When CuGaTeS (I2$_{1}$2$_{1}$2$_{1}$, no. 24) is calculated with r²SCAN, the incompressibility is 66 GPa.

When the lead chromium tin telluride Pb$_{23}$CrSn$_{8}$Te$_{32}$ (Cm, no. 8) is calculated with r2SCAN+rVV10, the incompressibility is 39 GPa.